InGaNSb in Cm, on the lattice of InAlNSb; rVV10 (remark: doubtful); density of electronic states g(E) within roughly 0.2 eV on either side of the Fermi level: 0.236 states/eV per atom